Task: estimate the HISS result for W in place of Ga with additional H near the interface of amorphous SiO2 atop amorphous InGaZnO4 in model 2 (at a depth of 1.8 Å in amorphous InGaZnO4 from interface 1) (remark: one site in one model; one charge is only metastable; the glass itself may hold the carrier; the passivant doesn't stay bonded at the defect; includes a wider rearrangement of the stack; an unsure charge correction; not checked against measurements).
Answer: thermodynamic transition level ε(+4/+3) relative to the valence band maximum of amorphous InGaZnO4 3.87 eV

Task: estimate the HSE06 result for O vacancy with added N near the amorphous Al2O3/amorphous InGaZnO4 interface (at a depth of 2.0 Å in amorphous Al2O3 from interface 1) (remark: one site in one model; one charge is only metastable; the defect moves or rebonds away from this site; includes a wider rearrangement of the stack; an unsure charge correction; this method missed its lab check).
Answer: thermodynamic transition level ε(+4/+3) relative to the valence band maximum of amorphous InGaZnO4 2.71 eV

Q: What does HISS give for Mg on Ga's site near the interface of amorphous HfO2 on amorphous InGaZnO4 (3.1 Å into the amorphous InGaZnO4 from interface 1) (remark: one site in one model; includes a wider rearrangement of the stack; involves a charge at which the stack's own anions bond to each other; the same calculation in HSE06 missed its lab check)?
A: The thermodynamic transition level ε(+1/-1) relative to the valence band maximum of amorphous InGaZnO4 is 1.94 eV.